Relaxed structures from a DFT study of a neutral P atom on Sb's site in clean AlSb(110)

They can include metastable forms and reference structures, such as a clean host or a free molecule. Learned potentials proposed many of the starting structures, and made any amorphous part.

A slab (Al54H12PSb53), relaxed in r2SCAN+rVV10 with the first 24 atoms held:
120
Lattice="13.0637 0 0 0 12.3166 0 0 0 32.5" pbc="T T F"
H 2.177 3.626 6
H 6.532 3.626 6
H 10.886 3.626 6
H 2.177 9.784 6
H 6.532 9.784 6
H 10.886 9.784 6
H 0 0.912 6.114
H 4.355 0.912 6.114
H 8.709 0.912 6.114
H 0 7.071 6.114
H 4.355 7.071 6.114
H 8.709 7.071 6.114
Al 0 0 7.404
Al 4.355 0 7.404
Al 8.709 0 7.404
Sb 2.177 4.619 7.404
Sb 6.532 4.619 7.404
Sb 10.886 4.619 7.404
Al 0 6.158 7.404
Al 4.355 6.158 7.404
Al 8.709 6.158 7.404
Sb 2.177 10.777 7.404
Sb 6.532 10.777 7.404
Sb 10.886 10.777 7.404
Al 2.177 2.993 9.535
Al 6.532 2.993 9.537
Al 10.886 2.993 9.537
Al 2.177 9.152 9.537
Al 6.532 9.152 9.537
Al 10.886 9.152 9.537
Sb 0 1.456 9.615
Sb 4.355 1.457 9.615
Sb 8.709 1.456 9.615
Sb 0 7.615 9.614
Sb 4.355 7.616 9.614
Sb 8.709 7.615 9.615
Sb 2.178 4.529 11.727
Sb 6.532 4.529 11.73
Sb 10.886 4.529 11.73
Sb 2.177 10.687 11.73
Sb 6.532 10.687 11.732
Sb 10.886 10.687 11.732
Al 0 6.067 11.771
Al 4.355 6.067 11.771
Al 8.709 6.067 11.773
Al -0.001 12.226 11.772
Al 4.355 12.226 11.772
Al 8.709 12.226 11.773
Sb -0.001 1.454 13.937
Sb 4.356 1.454 13.937
Sb 8.709 1.454 13.939
Al 2.178 2.992 13.912
Al 6.533 2.994 13.919
Al 10.886 2.994 13.919
Sb 0 7.612 13.936
Sb 4.355 7.612 13.936
Sb 8.709 7.612 13.939
Al 2.177 9.15 13.916
Al 6.533 9.151 13.92
Al 10.886 9.151 13.92
Sb 2.177 4.529 16.095
Sb 6.535 4.529 16.106
Sb 10.883 4.529 16.106
Al 4.356 6.067 16.105
Al 8.709 6.074 16.112
Al 13.062 6.067 16.105
Sb 2.178 10.688 16.101
Sb 6.534 10.685 16.107
Sb 10.885 10.685 16.108
Al 4.357 12.224 16.105
Al 8.71 12.227 16.109
Al 13.062 12.224 16.105
Sb 8.709 1.448 18.282
Sb 4.358 1.456 18.27
Sb 13.061 1.456 18.27
Al 2.177 2.991 18.277
Al 6.535 2.996 18.295
Al 10.884 2.996 18.295
Sb -0.001 7.618 18.269
Sb 4.356 7.617 18.269
Sb 8.709 7.62 18.282
Al 2.177 9.156 18.289
Al 6.53 9.161 18.303
Al 10.888 9.161 18.303
Al 0.006 6.075 20.434
Al 4.348 6.074 20.434
Al 8.709 6.07 20.445
Al 0.005 12.242 20.446
Al 4.349 12.243 20.446
Sb 2.177 4.513 20.462
Sb 6.529 4.52 20.487
Sb 10.89 4.52 20.487
Sb 2.177 10.687 20.477
Sb 6.522 10.674 20.509
Sb 10.897 10.674 20.509
Al 8.709 12.219 20.453
Sb 0.017 1.499 22.623
Sb 4.337 1.499 22.624
Sb 8.709 1.486 22.618
Sb 0.021 7.633 22.621
Sb 4.334 7.633 22.62
Sb 8.709 7.63 22.628
Al 6.525 3.028 22.73
Al 10.892 3.028 22.729
Al 2.177 3.085 22.746
Al 2.177 9.207 22.719
Al 6.524 9.174 22.755
Al 10.894 9.174 22.755
Al 0.15 5.526 24.202
Al 4.205 5.526 24.202
Al 8.71 5.591 24.308
Al 0.002 11.768 24.285
Al 4.352 11.768 24.285
Al 8.709 11.761 24.285
P 2.177 4.436 24.681
Sb 6.456 4.343 25.06
Sb 10.963 4.343 25.06
Sb 2.177 10.494 25.074
Sb 6.528 10.5 25.086
Sb 10.89 10.5 25.086

A slab (Al54H12PSb53), relaxed in r2SCAN+rVV10 with the first 24 atoms held:
120
Lattice="13.0637 0 0 0 12.3166 0 0 0 32.5" pbc="T T F"
H 2.177 3.626 6
H 6.532 3.626 6
H 10.886 3.626 6
H 2.177 9.784 6
H 6.532 9.784 6
H 10.886 9.784 6
H 0 0.912 6.114
H 4.355 0.912 6.114
H 8.709 0.912 6.114
H 0 7.071 6.114
H 4.355 7.071 6.114
H 8.709 7.071 6.114
Al 0 0 7.404
Al 4.355 0 7.404
Al 8.709 0 7.404
Sb 2.177 4.619 7.404
Sb 6.532 4.619 7.404
Sb 10.886 4.619 7.404
Al 0 6.158 7.404
Al 4.355 6.158 7.404
Al 8.709 6.158 7.404
Sb 2.177 10.777 7.404
Sb 6.532 10.777 7.404
Sb 10.886 10.777 7.404
Al 2.177 2.994 9.537
Al 6.532 2.994 9.537
Al 10.886 2.993 9.537
Al 2.178 9.151 9.535
Al 6.532 9.151 9.534
Al 10.886 9.153 9.537
Sb 0 1.456 9.616
Sb 4.355 1.457 9.614
Sb 8.709 1.456 9.616
Sb 0 7.616 9.614
Sb 4.355 7.613 9.618
Sb 8.71 7.616 9.614
Sb 2.177 4.531 11.73
Sb 6.533 4.531 11.73
Sb 10.887 4.528 11.731
Sb 2.177 10.686 11.727
Sb 6.532 10.686 11.727
Sb 10.886 10.689 11.73
Al 4.355 6.068 11.779
Al 8.711 6.068 11.77
Al 13.062 6.068 11.77
Al 0.001 12.226 11.775
Al 4.355 12.224 11.77
Al 8.708 12.226 11.775
Sb 0 1.454 13.942
Sb 4.355 1.455 13.933
Sb 8.709 1.454 13.942
Al 2.177 2.993 13.915
Al 6.532 2.993 13.915
Al 10.887 2.992 13.919
Sb 4.355 7.61 13.949
Sb 8.714 7.612 13.935
Sb 13.059 7.612 13.935
Al 2.176 9.148 13.911
Al 6.533 9.147 13.911
Al 10.887 9.16 13.921
Sb 2.175 4.53 16.1
Sb 6.535 4.53 16.1
Sb 10.886 4.511 16.115
Al 4.355 6.062 16.12
Al 8.716 6.064 16.101
Al 13.057 6.064 16.101
Sb 2.177 10.689 16.089
Sb 6.533 10.689 16.089
Sb 10.887 10.699 16.109
Al 0.006 12.235 16.118
Al 4.355 12.227 16.099
Al 8.703 12.235 16.118
Sb 0.026 1.453 18.3
Sb 4.355 1.46 18.265
Sb 8.683 1.453 18.299
Al 2.195 3.019 18.301
Al 6.515 3.019 18.301
Al 10.886 2.966 18.305
Sb 4.355 7.62 18.286
Sb 8.711 7.612 18.264
Sb 13.062 7.612 18.263
Al 2.177 9.157 18.271
Al 6.532 9.157 18.271
Al 10.887 9.157 18.29
Al 8.716 6.05 20.42
Al 13.057 6.05 20.419
Al 4.355 12.234 20.43
Sb 10.887 4.487 20.492
Sb 2.208 4.553 20.495
Sb 6.501 4.553 20.496
Al 4.355 6.187 20.531
Sb 2.205 10.644 20.482
Sb 6.504 10.644 20.482
Sb 10.887 10.7 20.475
Al 0.028 12.219 20.471
Al 8.681 12.219 20.471
P 4.354 7.643 22.476
Sb 4.355 1.482 22.617
Sb 0.029 7.652 22.557
Sb 8.68 7.652 22.557
Al 2.351 9.034 22.644
Al 6.358 9.034 22.644
Sb 0.024 1.477 22.651
Sb 8.684 1.477 22.651
Al 2.193 3.061 22.737
Al 6.516 3.061 22.737
Al 10.886 9.194 22.695
Al 10.886 3.006 22.75
Al 4.354 5.848 24.025
Al 8.72 5.628 24.23
Al 13.053 5.628 24.229
Al 0.024 11.673 24.228
Al 4.355 11.709 24.229
Al 8.685 11.674 24.228
Sb 2.263 4.522 24.986
Sb 6.446 4.522 24.986
Sb 2.216 10.367 24.975
Sb 6.493 10.367 24.975
Sb 10.887 4.361 25.067
Sb 10.886 10.462 25.054

A slab (Al54H12PSb53), relaxed in r2SCAN+rVV10 with the first 24 atoms held:
120
Lattice="13.0637 0 0 0 12.3166 0 0 0 32.5" pbc="T T F"
H 2.177 3.626 6
H 6.532 3.626 6
H 10.886 3.626 6
H 2.177 9.784 6
H 6.532 9.784 6
H 10.886 9.784 6
H 0 0.912 6.114
H 4.355 0.912 6.114
H 8.709 0.912 6.114
H 0 7.071 6.114
H 4.355 7.071 6.114
H 8.709 7.071 6.114
Al 0 0 7.404
Al 4.355 0 7.404
Al 8.709 0 7.404
Sb 2.177 4.619 7.404
Sb 6.532 4.619 7.404
Sb 10.886 4.619 7.404
Al 0 6.158 7.404
Al 4.355 6.158 7.404
Al 8.709 6.158 7.404
Sb 2.177 10.777 7.404
Sb 6.532 10.777 7.404
Sb 10.886 10.777 7.404
Al 2.177 2.998 9.546
Al 6.533 2.995 9.537
Al 10.885 2.995 9.537
Al 2.177 9.149 9.534
Al 6.531 9.15 9.536
Al 10.888 9.151 9.536
Sb 0 1.46 9.613
Sb 4.354 1.46 9.613
Sb 8.709 1.457 9.614
Sb 0 7.612 9.615
Sb 4.354 7.612 9.615
Sb 8.709 7.616 9.613
Sb 6.536 4.529 11.732
Sb 10.882 4.529 11.732
Sb 2.177 10.688 11.723
Sb 6.53 10.688 11.728
Sb 10.888 10.688 11.728
Sb 2.177 4.525 11.751
Al 0 6.064 11.772
Al 4.355 6.064 11.772
Al 8.709 6.076 11.775
Al 0.001 12.226 11.767
Al 4.353 12.226 11.767
Al 8.709 12.223 11.769
Sb 8.709 1.436 13.943
Sb 0 1.453 13.932
Sb 4.355 1.453 13.932
Al 2.177 2.988 13.947
Al 6.536 2.986 13.915
Al 10.882 2.986 13.915
Sb 0.001 7.615 13.931
Sb 4.353 7.615 13.931
Sb 8.709 7.628 13.938
Al 2.177 9.155 13.911
Al 6.524 9.162 13.921
Al 10.894 9.162 13.921
Sb 2.177 4.524 16.145
Sb 6.53 4.525 16.094
Sb 10.889 4.525 16.094
Al 0.005 6.064 16.09
Al 4.349 6.064 16.09
Al 8.709 6.059 16.089
Sb 2.177 10.69 16.098
Sb 6.506 10.686 16.119
Sb 10.912 10.686 16.119
Al 8.709 12.2 16.112
Al 0.019 12.253 16.116
Al 4.336 12.253 16.116
Sb 0.035 1.506 18.279
Sb 4.319 1.506 18.279
Sb 8.709 1.454 18.258
Al 6.531 2.993 18.285
Al 10.887 2.993 18.285
Sb 0.028 7.566 18.282
Sb 4.326 7.566 18.282
Sb 8.709 7.605 18.251
Al 2.177 9.143 18.274
Al 6.512 9.116 18.288
Al 10.906 9.116 18.288
Al 2.177 3.123 18.441
P 2.177 4.539 20.421
Al 0.173 5.943 20.405
Al 4.183 5.943 20.405
Al 8.709 6.07 20.418
Al 4.36 12.224 20.4
Al 8.709 12.22 20.415
Al 13.058 12.224 20.4
Sb 6.491 4.529 20.464
Sb 10.928 4.529 20.464
Sb 2.177 10.674 20.461
Sb 6.531 10.667 20.451
Sb 10.887 10.667 20.451
Al 2.177 3.163 22.445
Sb 0.03 1.536 22.52
Sb 4.324 1.536 22.52
Sb 0.033 7.598 22.537
Sb 4.322 7.598 22.537
Sb 8.709 1.484 22.581
Sb 8.709 7.635 22.59
Al 6.53 3.034 22.698
Al 10.888 3.034 22.698
Al 2.178 9.188 22.708
Al 6.507 9.158 22.67
Al 10.912 9.158 22.67
Al 4.36 5.595 24.237
Al 13.059 5.595 24.237
Al 8.709 11.734 24.21
Al 0.034 11.816 24.199
Al 4.32 11.816 24.199
Al 8.709 5.594 24.259
Sb 2.177 4.272 24.894
Sb 2.177 10.524 25.034
Sb 6.49 10.515 24.986
Sb 10.928 10.515 24.986
Sb 6.53 4.328 25.052
Sb 10.889 4.328 25.051

A slab (Al54H12PSb53), relaxed in r2SCAN+rVV10 with the first 24 atoms held:
120
Lattice="13.0637 0 0 0 12.3166 0 0 0 32.5" pbc="T T F"
H 2.177 3.626 6
H 6.532 3.626 6
H 10.886 3.626 6
H 2.177 9.784 6
H 6.532 9.784 6
H 10.886 9.784 6
H 0 0.912 6.114
H 4.355 0.912 6.114
H 8.709 0.912 6.114
H 0 7.071 6.114
H 4.355 7.071 6.114
H 8.709 7.071 6.114
Al 0 0 7.404
Al 4.355 0 7.404
Al 8.709 0 7.404
Sb 2.177 4.619 7.404
Sb 6.532 4.619 7.404
Sb 10.886 4.619 7.404
Al 0 6.158 7.404
Al 4.355 6.158 7.404
Al 8.709 6.158 7.404
Sb 2.177 10.777 7.404
Sb 6.532 10.777 7.404
Sb 10.886 10.777 7.404
Al 2.178 2.994 9.535
Al 6.531 2.994 9.535
Al 10.886 2.992 9.534
Al 2.179 9.148 9.534
Al 6.531 9.148 9.534
Al 10.886 9.157 9.539
Sb 0.001 1.458 9.613
Sb 4.355 1.459 9.61
Sb 8.708 1.458 9.613
Sb 4.355 7.608 9.63
Sb 8.712 7.615 9.615
Sb 13.061 7.615 9.615
Sb 2.177 4.529 11.728
Sb 6.532 4.529 11.728
Sb 10.886 4.512 11.735
Sb 2.179 10.689 11.722
Sb 6.53 10.688 11.722
Sb 10.886 10.702 11.73
Al 4.355 6.064 11.8
Al 8.714 6.06 11.768
Al 13.059 6.06 11.768
Al 0.008 12.235 11.774
Al 4.355 12.228 11.764
Al 8.701 12.235 11.774
Sb 4.355 1.456 13.929
Al 2.197 3.019 13.929
Al 6.512 3.019 13.929
Al 10.887 2.964 13.92
Sb 0.002 7.61 13.925
Sb 8.707 7.61 13.925
Al 2.183 9.148 13.902
Al 6.526 9.147 13.902
Al 10.886 9.145 13.9
Sb 0.027 1.451 13.952
Sb 8.682 1.451 13.952
Sb 4.355 7.608 13.979
Sb 10.886 4.522 16.084
Sb 2.213 4.578 16.112
Sb 6.496 4.578 16.112
Al 0 6.061 16.091
Al 8.709 6.061 16.091
Sb 2.208 10.635 16.114
Sb 6.502 10.635 16.114
Sb 10.887 10.681 16.081
Al 0.023 12.188 16.102
Al 4.355 12.213 16.082
Al 8.686 12.188 16.102
Al 4.355 6.198 16.256
Sb 0.007 1.45 18.237
Sb 8.702 1.45 18.237
Sb 4.355 1.453 18.239
Sb 0.04 7.622 18.241
P 4.355 7.618 18.228
Sb 8.669 7.622 18.242
Al 2.179 2.997 18.259
Al 6.53 2.997 18.259
Al 10.886 2.98 18.261
Al 2.35 9.018 18.258
Al 6.359 9.018 18.258
Al 10.887 9.149 18.264
Al 4.355 6.201 20.195
Sb 10.887 4.514 20.443
Sb 2.216 4.574 20.406
Sb 6.494 4.574 20.406
Al -0.001 6.068 20.394
Al 8.711 6.068 20.394
Sb 2.207 10.621 20.413
Sb 6.501 10.622 20.413
Al 0.025 12.19 20.372
Al 4.354 12.214 20.395
Al 8.684 12.19 20.372
Sb 10.887 10.672 20.452
Sb 0.033 1.488 22.523
Sb 8.676 1.488 22.523
Sb 4.355 7.633 22.468
Sb 4.355 1.483 22.554
Sb -0.001 7.638 22.572
Sb 8.71 7.638 22.572
Al 10.887 3.003 22.665
Al 2.203 3.068 22.655
Al 6.506 3.069 22.655
Al 2.186 9.183 22.685
Al 6.524 9.183 22.685
Al 10.887 9.19 22.7
Al 4.355 5.601 24.165
Al 8.714 5.586 24.224
Al 13.06 5.586 24.224
Al 0.018 11.781 24.214
Al 4.354 11.764 24.229
Al 8.692 11.781 24.214
Sb 2.19 4.343 25.015
Sb 6.519 4.343 25.015
Sb 10.887 4.302 25.014
Sb 2.18 10.494 25.025
Sb 6.529 10.495 25.024
Sb 10.887 10.542 25.016

A slab (Al54H12PSb53), relaxed in r2SCAN+rVV10 with the first 24 atoms held:
120
Lattice="13.0637 0 0 0 12.3166 0 0 0 32.5" pbc="T T F"
H 2.177 3.626 6
H 6.532 3.626 6
H 10.886 3.626 6
H 2.177 9.784 6
H 6.532 9.784 6
H 10.886 9.784 6
H 0 0.912 6.114
H 4.355 0.912 6.114
H 8.709 0.912 6.114
H 0 7.071 6.114
H 4.355 7.071 6.114
H 8.709 7.071 6.114
Al 0 0 7.404
Al 4.355 0 7.404
Al 8.709 0 7.404
Sb 2.177 4.619 7.404
Sb 6.532 4.619 7.404
Sb 10.886 4.619 7.404
Al 0 6.158 7.404
Al 4.355 6.158 7.404
Al 8.709 6.158 7.404
Sb 2.177 10.777 7.404
Sb 6.532 10.777 7.404
Sb 10.886 10.777 7.404
Al 2.196 3.015 9.549
Al 6.514 3.015 9.549
Al 10.886 2.972 9.531
Al 2.186 9.146 9.526
Al 6.523 9.146 9.526
Al 10.886 9.142 9.525
Sb 0.023 1.453 9.623
Sb 4.355 1.457 9.611
Sb 8.686 1.453 9.623
Sb 0.003 7.614 9.608
Sb 4.355 7.604 9.641
Sb 8.706 7.614 9.608
Sb 10.886 4.521 11.71
Sb 2.213 4.576 11.738
Sb 6.496 4.576 11.738
Sb 2.208 10.636 11.743
Sb 6.501 10.636 11.743
Sb 10.886 10.685 11.708
Al 0 6.058 11.758
Al 8.71 6.058 11.758
Al 0.024 12.19 11.766
Al 4.355 12.212 11.754
Al 8.686 12.19 11.766
Al 4.355 6.192 11.912
Sb 0.008 1.448 13.902
Sb 8.701 1.448 13.902
Sb 4.355 1.452 13.907
Al 2.179 2.994 13.885
Al 6.53 2.995 13.885
Al 10.887 2.975 13.885
Sb 0.041 7.618 13.904
P 4.355 7.61 13.887
Sb 8.669 7.618 13.904
Al 2.35 9.012 13.883
Al 6.359 9.012 13.883
Al 10.887 9.144 13.884
Al 4.355 6.198 15.867
Sb 2.214 4.58 16.027
Sb 6.496 4.58 16.027
Sb 2.209 10.633 16.025
Sb 6.501 10.633 16.024
Al 0.024 12.186 16.038
Al 8.685 12.186 16.038
Sb 10.886 4.523 16.057
Al 0 6.062 16.055
Al 8.71 6.062 16.055
Sb 10.887 10.68 16.062
Al 4.355 12.211 16.063
Sb 4.354 7.611 18.144
Sb 0.027 1.454 18.185
Sb 4.355 1.458 18.214
Sb 8.682 1.454 18.185
Al 2.197 3.023 18.213
Al 6.512 3.023 18.213
Al 10.886 2.967 18.224
Sb 0.001 7.612 18.219
Sb 8.707 7.613 18.219
Al 10.886 9.149 18.248
Al 2.183 9.151 18.241
Al 6.526 9.151 18.241
Al 4.355 6.064 20.32
Sb 2.177 4.516 20.423
Sb 6.532 4.517 20.424
Sb 10.887 4.498 20.421
Al 8.714 6.062 20.376
Al 13.059 6.063 20.376
Sb 2.178 10.682 20.427
Sb 6.531 10.682 20.427
Sb 10.887 10.698 20.423
Al 0.009 12.244 20.367
Al 4.355 12.236 20.383
Al 8.7 12.244 20.367
Sb 4.355 7.64 22.494
Sb 8.715 7.644 22.542
Sb 13.058 7.644 22.542
Sb 0.004 1.484 22.55
Sb 4.355 1.482 22.56
Sb 8.705 1.484 22.55
Al 2.18 3.037 22.676
Al 6.529 3.037 22.676
Al 10.887 3.031 22.679
Al 2.178 9.188 22.665
Al 6.531 9.188 22.665
Al 10.886 9.205 22.668
Al 4.355 5.615 24.189
Al 8.713 5.61 24.217
Al 13.06 5.611 24.217
Al 0.003 11.757 24.217
Al 4.355 11.753 24.221
Al 8.706 11.758 24.217
Sb 10.887 4.34 25.02
Sb 2.182 4.355 25.012
Sb 6.527 4.355 25.013
Sb 2.178 10.483 25.015
Sb 6.531 10.482 25.015
Sb 10.886 10.497 25.018
